Calculations on scandium gallium aluminum oxide (ScGa2AlO6) (space group R3) with DFT (PBEsol) yield an energy of mixing from Ga3AlO6 and Sc3AlO6 in the R3 structure of 14.55 meV/atom.